First-principles data

| formula | space group | system | theory | electronic density of states near the Fermi level (within about 0.2 eV) [states/eV per atom] | mean Fermi velocity ⟨vF⟩ [10⁵ m/s] |
|---|---|---|---|---|---|
| trigonal PbGeNAs | P3m1, trigonal | lattice parameters set to PbTiNAs values | LDA | 0.297 | 9.772 |